Simulation summary

Task: estimate the DFT-r2SCAN result for Ba2In4Pd3Sn (space group P-4m2).
Answer: N(E_F) including spin-orbit coupling 0.59 per eV per atom

Q: What does DFT-r2SCAN give for Ag2HfSc3 (space group P4/mmm)?
A: The N(E_F) including spin-orbit coupling is 0.89 per eV per atom.

Q: What does DFT-r2SCAN give for Nb2WMo (space group P4/mmm)?
A: The N(E_F) including spin-orbit coupling is 0.55 per eV per atom.

Q: What does DFT-r2SCAN give for Ir2PdV (space group Amm2)?
A: The N(E_F) including spin-orbit coupling is 0.67 per eV per atom.

Q: What does DFT-r2SCAN give for CuLa4Pt3 (space group Pm)?
A: The N(E_F) including spin-orbit coupling is 0.78 per eV per atom and the cohesive energy including spin-orbit coupling is 5.32 eV per atom.

Task: estimate the DFT-r2SCAN result for AlAu4La (space group Cmmm).
Answer: N(E_F) including spin-orbit coupling 0.43 per eV per atom

Task: estimate the DFT-r2SCAN result for Ag3AuSr2Zn4 (space group P-4m2).
Answer: N(E_F) including spin-orbit coupling 0.45 per eV per atom

Q: What does r2SCAN+rVV10 give for Ba6Bi3O (space group Cmc21)?
A: The N(E_F) including spin-orbit coupling is 0.29 per eV per atom.

Task: estimate the r2SCAN+rVV10 result for Br6FrRe (space group C2/c).
Answer: N(E_F) including spin-orbit coupling 0.53 per eV per atom

Task: estimate the DFT-r2SCAN result for In4Pd3Pt (space group R3).
Answer: N(E_F) including spin-orbit coupling 0.30 per eV per atom

Task: estimate the DFT-r2SCAN result for BiP3S2Y6 (space group C2/m).
Answer: N(E_F) including spin-orbit coupling 0.29 per eV per atom

Task: estimate the r2SCAN+rVV10 result for BeLa2Sb4 (space group P-4m2).
Answer: N(E_F) including spin-orbit coupling 0.34 per eV per atom